DFT results

With PBEsol, we obtain for Pd4AgAuSn2 (P4/nmm) a cell volume per atom of 16.4 Å^3/atom.